4H-carborundum [P63mc], boron incorporated on the carbon sublattice (BC), 4H structure, k site of the C sublattice, charge-neutral, 1 unpaired spin, 1E20 defects/cm3, mean over crystal directions | HSE06 (partly with r2SCAN force constants) + T-matrix and Boltzmann transport (remark: the same calculation in r2SCAN missed its lab check; leaves out scattering by the defect's spin or reorientation; rough, as its electronic state depends on the k-points; the force constants are rough) | LTC at room temperature with the defect modelled solely by its mass difference ΔM 471 W/mK | lattice thermal conductivity κ_L at room temperature including only the force-constant perturbation of the defect 177 W/mK